DFT results

zero-bias junction of FE Hf$_{0.5}$Zr$_{0.5}$O$_2$(001) (Pca2_1) with N-terminated TiN(111) on both sides, 8 cation planes thick, ordered alloy, rock-salt TiN strained to fit the film, abrupt single-domain model, polarization counted from cubic fluorite, with 1/2 O added and 1/2 H added for each outermost cation at its top interface, polarized away from the top interface, at the interface that the polarization points toward
functional: r2SCAN+rVV10
remark: not checked against measurements; an electrode reconstructed; the film reconstructed here
number of contacts per unit area between film Zr and electrode N atoms: 7.6 per nm²
minimum d(Zr–N) across the interface (film Zr, electrode N): 2.30 Å
mean contact distance d(Zr_film–N_electrode): 2.61 Å
number of contacts per unit area between film Zr and electrode Ti atoms: 11.4 per nm²
minimum d(Zr–Ti) across the interface (film Zr, electrode Ti): 3.12 Å
mean contact distance d(Zr_film–Ti_electrode): 3.52 Å